DFT results

* gaseous CoH⁻, quartet, anion of: cobalt monohydride: ωB97X-D3(BJ) (remark: a ground state's spin is unsure) cobalt–hydrogen distance 1.641 angstrom
* TaCl5 adsorbate on a clean TiO2(101) substrate (anatase phase), coverage 0.86 per nm², intact: r2SCAN+rVV10 (remark: not checked against measurements) adsorption energy, negative when adsorption is favourable -2.13 eV
* single-layer MoS2 with an amorphous HfO2 overlayer, O atom (bonded to 3 Hf at 1.96 to 2.19 Å; 2.3 Å from the defect's centre; 1.7 Å into the amorphous HfO2 from the interface) at an O vacancy (charge +2; 2.1 Å into the amorphous HfO2 from the interface) in a stack: r2SCAN ΔSCF on HSE06+D3(BJ) geometries (remark: atoms' shifts narrowly missed their lab check; one small model of the interface) O 1s CLS vs. mean BE inside defect-free a-HfO2 0.97 eV
* clean (111) facet of Cu2O, ordered monolayer of the amine C4H11N (R-NH2 → RNH2*, R = butyl), 3.23 molecules per nm², 1 per cell: BEEF-vdW on rev-vdW-DF2 geometries (remark: this kind of calculation missed its lab check; such changes were mostly too negative; a non-stoichiometric surface may be more stable; includes a rearrangement of the surface) surface-dipole contribution to the work function change on coating (vacuum-level step, no band bending) -2.42 eV